Calculations on a Hf_Ga center in GaInO4Zn [R3m] (ordered cell, q = +1, no phonon-electron scattering, n_def = 1e20 cm⁻³, isotropic average) with r²SCAN + T-matrix and Boltzmann transport (remark: this method missed its lab check on dopants that give free carriers; the defect's scattering is probably a little low; the real, disordered material conducts heat much less well) yield a κ_lat(200 K) of 33.9 W/(m K), a κ_lat(400 K) of 15.3 W/(m K) and a κ_lat(600 K) of 9.98 W/(m K). Calculations on a Nb_Mg center in B1 MgO (neutral defect with 3 unpaired electrons, concentration 1 × 10²⁰ cm⁻³) with PBEsol (partly with r²SCAN force constants) + T-matrix and Boltzmann transport (remark: the same calculation in r2SCAN missed its lab check; leaves out scattering by the defect's spin or reorientation) yield a κ_lat(200 K) of 57.7 W/(m K), a κ_lat(400 K) of 30.8 W/(m K) and a κ_lat(600 K) of 20.5 W/(m K). Calculations on Ga on Si's site in diamond cubic Si [Fd-3m] (charge -1, no free-carrier scattering, 1e20 defects/cm³) with r²SCAN + T-matrix and Boltzmann transport (remark: this method missed its lab check on dopants that give free carriers) yield a κ_lat(200 K) of 149 W/(m K), a κ_lat(400 K) of 73.6 W/(m K) and a κ_lat(600 K) of 49.9 W/(m K). Calculations on a C_i center in cubic BP (q = +1, S = 1/2, n_def = 1 × 10²⁰ cm⁻³, no scattering by free electrons or holes) with PBEsol (partly with r²SCAN force constants) + T-matrix and Boltzmann transport (remark: the same calculation in r2SCAN missed its lab check on dopants that give free carriers; leaves out scattering by the defect's spin or reorientation; from a small supercell, whose images affect the defect strongly) yield a κ_lat(200 K) of 291 W/(m K), a κ_lat(400 K) of 135 W/(m K) and a κ_lat(600 K) of 94.8 W/(m K). Calculations on a Fe_C center in 4H-CSi [P6_3mc] (4H, Fe_C(k), q = 0, relaxed to an off-site Fe_i–V_C-like geometry, n_def = 1×10²⁰ cm⁻³, orientational average) with PBEsol (partly with r²SCAN force constants) + T-matrix and Boltzmann transport (remark: the same calculation in r2SCAN missed its lab check; from a small supercell, whose images affect the defect strongly) yield a κ_lat(200 K) of 225 W/(m K), a κ_lat(400 K) of 106 W/(m K) and a κ_lat(600 K) of 74.9 W/(m K). Calculations on a Na_i center in sapphire (Al2O3) (charge state +1, free-carrier scattering neglected, defect concentration 1 × 10²⁰ cm⁻³, directionally averaged) with r²SCAN + T-matrix and Boltzmann transport (remark: this method missed its lab check on dopants that give free carriers; the defect's scattering is probably a little low) yield a κ_lat(200 K) of 62.0 W/(m K), a κ_lat(400 K) of 24.3 W/(m K) and a κ_lat(600 K) of 15.9 W/(m K). With HSE06 (partly with r²SCAN force constants) + T-matrix and Boltzmann transport, we obtain for a H_i center in BN [F-43m] (charge 0, 1 unpaired e⁻, defect conc. 1E20/cm³) (remark: the same calculation in r2SCAN missed its lab check; leaves out scattering by the defect's spin or reorientation; from a small supercell, whose images affect the defect strongly) a κ_lat(200 K) of 1160 W/(m K), a κ_lat(400 K) of 438 W/(m K) and a κ_lat(600 K) of 335 W/(m K). With PBEsol (partly with r²SCAN force constants) + T-matrix and Boltzmann transport, we obtain for the P vacancy in 3C-GaP (defects of charge +1 at 1 × 10²⁰ cm⁻³, no scattering by free electrons or holes) (remark: the same calculation in r2SCAN missed its lab check on dopants that give free carriers; the defect's scattering is probably a little low; a lower structure may have been missed; this charge state may not be the stable one; rough, as an atom is too loosely held to be harmonic) a κ_lat(200 K) of 25.0 W/(m K), a κ_lat(400 K) of 16.9 W/(m K) and a κ_lat(600 K) of 13.0 W/(m K). Calculations on an Er_Si center in zincblende Ge0.5Si0.5 (ordered supercell, defect charge +1, Er displaced from the lattice site after relaxation, defect density 1e20 cm^-3, excluding scattering by free carriers) with HSE06 (partly with r²SCAN force constants) + T-matrix and Boltzmann transport (remark: the same calculation in r2SCAN missed its lab check on dopants that give free carriers; rough, as its electronic state depends on the k-points; the real, disordered material conducts heat much less well) yield a κ_lat(200 K) of 34.7 W/(m K), a κ_lat(400 K) of 22.0 W/(m K) and a κ_lat(600 K) of 17.6 W/(m K). With PBEsol (partly with r²SCAN force constants) + T-matrix and Boltzmann transport, we obtain for a Rh_C center in C [Fd-3m] (defects of charge +1 at 1 × 10²⁰ cm⁻³, no scattering by free electrons or holes) (remark: the same calculation in r2SCAN missed its lab check on dopants that give free carriers; from a small supercell, whose images affect the defect strongly) a κ_lat(200 K) of 740 W/(m K), a κ_lat(400 K) of 508 W/(m K) and a κ_lat(600 K) of 441 W/(m K). With HSE06 (partly with r²SCAN force constants) + T-matrix and Boltzmann transport, we obtain for an Al_Ge center in diamond-cubic Ge (defects of charge -1 at 1 × 10²⁰ cm⁻³, no scattering by free electrons or holes) (remark: the same calculation in r2SCAN missed its lab check on dopants that give free carriers) a κ_lat(200 K) of 83.2 W/(m K), a κ_lat(400 K) of 42.2 W/(m K) and a κ_lat(600 K) of 28.1 W/(m K). Calculations on an As_Zn center in wurtzite OZn (charge state +1, free-carrier scattering neglected, defect concentration 1 × 10²⁰ cm⁻³, directionally averaged) with HSE06 (partly with r²SCAN force constants) + T-matrix and Boltzmann transport (remark: the same calculation in r2SCAN missed its lab check on dopants that give free carriers; the defect's scattering is probably a little low) yield a κ_lat(200 K) of 35.3 W/(m K), a κ_lat(400 K) of 20.4 W/(m K) and a κ_lat(600 K) of 14.4 W/(m K). Calculations on an Au_Ga center in β-Ga2O3 [C2/m] (q = +2 defects on Ga(oct) sites at 1E20/cm³, excl. free-carrier scattering, directional avg.) with PBEsol (partly with r²SCAN force constants) + T-matrix and Boltzmann transport (remark: the same calculation in r2SCAN missed its lab check on dopants that give free carriers; the defect's scattering is probably a little low) yield a κ_lat(200 K) of 21.8 W/(m K), a κ_lat(400 K) of 10.8 W/(m K) and a κ_lat(600 K) of 7.25 W/(m K). With HSE06 (partly with r²SCAN force constants) + T-matrix and Boltzmann transport, we obtain for a Bi_Ga center in ZB AsGa (neutral defects at 1e20 cm⁻³) (remark: the same calculation in r2SCAN missed its lab check; from a small supercell, whose images affect the defect strongly) a κ_lat(200 K) of 26.0 W/(m K), a κ_lat(400 K) of 15.9 W/(m K) and a κ_lat(600 K) of 11.6 W/(m K). Calculations on a Mn_Si center in β-N4Si3 (defect conc. 1E20/cm3, q = -2, 5 unpaired e⁻, directional avg., excl. free-carrier scattering) with r²SCAN + T-matrix and Boltzmann transport (remark: this method missed its lab check on dopants that give free carriers; the defect's scattering is probably a little low; leaves out scattering by the defect's spin or reorientation; may not be converged in the phonon mesh; this method makes the pure crystal's conductivity far too high) yield a κ_lat(200 K) of 105 W/(m K), a κ_lat(400 K) of 58.6 W/(m K) and a κ_lat(600 K) of 43.0 W/(m K). Calculations on a C_Al center in AlSb [F-43m] (defects of charge +1 at 1 × 10²⁰ cm⁻³, no scattering by free electrons or holes) with HSE06 (partly with r²SCAN force constants) + T-matrix and Boltzmann transport (remark: the same calculation in r2SCAN missed its lab check on dopants that give free carriers; the defect's scattering is probably a little low) yield a κ_lat(200 K) of 46.3 W/(m K), a κ_lat(400 K) of 25.6 W/(m K) and a κ_lat(600 K) of 17.9 W/(m K). With HSE06 (partly with r²SCAN force constants) + T-matrix and Boltzmann transport, we obtain for Sr on In's site in bixbyite In2O3 [Ia-3] (S6-symmetric In site, charge -1, no free-carrier scattering, 1e20 defects/cm³) (remark: the same calculation in r2SCAN missed its lab check on dopants that give free carriers; the defect's scattering is probably a little low) a κ_lat(200 K) of 19.4 W/(m K), a κ_lat(400 K) of 8.72 W/(m K) and a κ_lat(600 K) of 5.94 W/(m K). Calculations on a Si_i center in zincblende AlAs [F-43m] (defects of charge +2 at 1 × 10²⁰ cm⁻³, no scattering by free electrons or holes) with HSE06 (partly with r²SCAN force constants) + T-matrix and Boltzmann transport (remark: the same calculation in r2SCAN missed its lab check on dopants that give free carriers; the defect's scattering is probably a little low) yield a κ_lat(200 K) of 37.2 W/(m K), a κ_lat(400 K) of 23.2 W/(m K) and a κ_lat(600 K) of 17.6 W/(m K). With r²SCAN + T-matrix and Boltzmann transport, we obtain for a Ta_In center in zincblende InP (neutral defect with 2 unpaired electrons, concentration 1 × 10²⁰ cm⁻³) (remark: this method missed its lab check; leaves out scattering by the defect's spin or reorientation) a κ_lat(200 K) of 59.1 W/(m K), a κ_lat(400 K) of 30.7 W/(m K) and a κ_lat(600 K) of 19.4 W/(m K). Calculations on the N vacancy in wurtzite AlN (charge state +1, free-carrier scattering neglected, defect concentration 1 × 10²⁰ cm⁻³, directionally averaged) with r²SCAN + T-matrix and Boltzmann transport (remark: this method missed its lab check on dopants that give free carriers; the defect's scattering is probably a little low; a lower structure may have been missed; this charge state may not be the stable one) yield a κ_lat(200 K) of 295 W/(m K), a κ_lat(400 K) of 137 W/(m K) and a κ_lat(600 K) of 93.3 W/(m K).